Calculations on a neutral O interstitial in Hf3V2Se9Te (P3m1) (45-atom cell) with BEEF-vdW (remark: doubtful) yield a density of states within about 0.4 eV of the Fermi energy of 0.431 states/eV per atom, a DOS spin polarization near E_F of 47.86 %, a total spin moment per cell of 4.817 μB and a maximum local spin moment of 1.567 μB.

With LDA, we obtain for neutral V_{Ca} in Ca2Ag3Ga4Al intermetallic (P-4m2, tetragonal) (30 atoms/cell) a density of states within about 0.4 eV of the Fermi energy of 0.452 states/eV per atom.

With optB88-vdW, we obtain for neutral V_{Cu} in Nb2CuZn3 intermetallic (P6_3/mmc, hexagonal) (36 atoms/cell) a density of states within about 0.4 eV of the Fermi energy of 0.868 states/eV per atom.

With mBEEF, we obtain for neutral V_{Sr} in ordered Sr0.5Ca0.5Ga2 (F-43m, cubic) (48 atoms/cell) (remark: doubtful) a density of states within about 0.4 eV of the Fermi energy of 0.533 states/eV per atom.

With optB88-vdW, we obtain for Sc2AgZn intermetallic (P4/mmm, tetragonal) a density of states within about 0.4 eV of the Fermi energy of 0.916 states/eV per atom.

With PBEsol, we obtain for Au5Ga2Sn2 (P-1) a density of states within about 0.4 eV of the Fermi energy of 0.330 states/eV per atom, a G_VRH of 23.65 GPa, an E_Hill of 65.67 GPa, a Poisson's ratio (Voigt–Reuss–Hill average) of 0.388, a polycrystalline longitudinal sound velocity of 3.184 km s⁻¹ and a v_t (polycrystal) of 1.361 km s⁻¹.

Calculations on P substituting for Se (next to 4 Mo) in NaMo6Se8 (R-3) (1 in 16) with r2SCAN yield a density of states within about 0.4 eV of the Fermi energy of 0.453 states/eV per atom.

With PBEsol, we obtain for neutral V_{Sc} (next to 4 Ag, 1 Al, 3 In and 6 Sc) in ordered Sc2AgIn0.5Al0.5 (R-3m, rhombohedral) (32 atoms/cell) a density of states within about 0.4 eV of the Fermi energy of 0.867 states/eV per atom.

With LDA, we obtain for C_{Ge} (next to 2 Ge and 2 Si) in Sn3Ge4Si5 (Pm, monoclinic) (1 of 8 replaced) a density of states within about 0.4 eV of the Fermi energy of 0.126 states/eV per atom.

With SG4, we obtain for neutral V_{As} (site 2 of 2) in TaNb5As2P4 (Cm, monoclinic) (36 atoms/cell) a density of states within about 0.4 eV of the Fermi energy of 0.375 states/eV per atom.

With HSEsol, we obtain for Zn substituting for In in PdAu5In2 (Pbam) (6.25% Zn) a density of states within about 0.4 eV of the Fermi energy of 0.264 states/eV per atom.

Calculations on Ni_{Au} in AuCu5Zn2 intermetallic (Pbam, orthorhombic) (1 of 4 replaced) with PBEsol yield a density of states within about 0.4 eV of the Fermi energy of 0.307 states/eV per atom.